First-principles data

tetragonal KInTe2 (I4/mcm, no. 140) / DFT (r2SCAN) / density 4.82 g/cm³ / energy above competing phases -80 meV/atom / cohesive energy 2.84 eV/atom
tetragonal Sr2ZnO2Br2 (I4/mmm, no. 139) / r2SCAN+rVV10 / density 5.25 g/cm³ / energy above competing phases 5 meV/atom / cohesive energy 4.45 eV/atom